Calculated properties

- Na2PtCl6 (P2_1/c): r2SCAN+rVV10 net magnetic moment μ 0.00 μB/atom
- GdN (Fm-3m): r2SCAN meta-GGA net magnetic moment μ 3.50 μB/atom; vs measured: saturation moment per atom = 3.5 μB
- BiTaO4 (Pnna): HSE06 hybrid DFT net magnetic moment μ 0.00 μB/atom
- PtAu2Al6 (I4/mmm): r2SCAN meta-GGA net magnetic moment μ 0.00 μB/atom
- ThPo (Pm-3m): r2SCAN+rVV10 net magnetic moment μ 0.00 μB/atom
- Ti2W (P-3m1): r2SCAN meta-GGA net magnetic moment μ 0.00 μB/atom
- RbZr3C2O2 (P6_3/mmc): r2SCAN meta-GGA net magnetic moment μ 0.00 μB/atom
- BiTh2AsN2 (Amm2): r2SCAN+rVV10 net magnetic moment μ 0.00 μB/atom
- Ti2HgC (P6_3/mmc): r2SCAN meta-GGA net magnetic moment μ 0.00 μB/atom
- KLiZn(N3)4 (I222): r2SCAN meta-GGA net magnetic moment μ 0.00 μB/atom
- Na2PdP2O7 (Imm2): r2SCAN+rVV10 net magnetic moment μ 0.00 μB/atom
- Li2O2 (R-3): r2SCAN meta-GGA net magnetic moment μ 0.00 μB/atom
- tetragonal BaTiO3 (P4mm): HSE06 hybrid DFT net magnetic moment μ 0.00 μB/atom
- Lu2BiZrO4 (P4/mmm): r2SCAN meta-GGA net magnetic moment μ 0.00 μB/atom
- HgNbO3 (P-31m): r2SCAN+D4 net magnetic moment μ 0.00 μB/atom
- RbKPdTe2 (Cmc2_1): DFT (PBE) net magnetic moment μ 0.00 μB/atom
- NaGeClF2 (P2_1/m): r2SCAN+rVV10 net magnetic moment μ 0.00 μB/atom
- RbBa4Zn2Al3Bi (P-6m2): r2SCAN meta-GGA net magnetic moment μ 0.00 μB/atom
- β-SbO2 (C2/c): r2SCAN+D4 net magnetic moment μ 0.00 μB/atom
- ZnGa2As3H3Se (Cmc2_1): r2SCAN meta-GGA net magnetic moment μ 0.00 μB/atom
- half-Heusler ScPtBi: r2SCAN meta-GGA net magnetic moment μ 0.00 μB/atom
- CaCdI4 (P2/m): r2SCAN+rVV10 net magnetic moment μ 0.00 μB/atom
- ZrIr3B (Pm-3m): r2SCAN meta-GGA net magnetic moment μ 0.00 μB/atom
- Na3F5 (P-3m1): r2SCAN meta-GGA net magnetic moment μ 0.00 μB/atom